We ran GGA-PBEsol on polar orthorhombic (Pca21) HfO2 with La on 6.25% of the cation sites and compensating vacancies on 1.56% of the O sites (clamped to the polar phase's (001) plane at +2% biaxial strain, in its own lowest orientation, one quasi-random Hf30La2O63 cell) (remark: not checked against measurements) and found that its energy relative to the polar Pca21 film is -14.6 meV per formula unit.
We ran r2SCAN+rVV10 on polar orthorhombic (Pca21) HfO2 with Sc on 6.25% of the cation sites and compensating vacancies on 1.56% of the O sites (clamped to the polar phase's (001) plane at -2% biaxial strain, in its own lowest orientation, one quasi-random Hf30Sc2O63 cell) (remark: not checked against measurements) and found that its energy relative to the polar Pca21 film is -25.8 meV per formula unit.